Computed values

Within r2SCAN+D3(BJ), MgCu2ZnO4 (space group Pmm2) is found to have a theoretical band gap of 0.0 eV.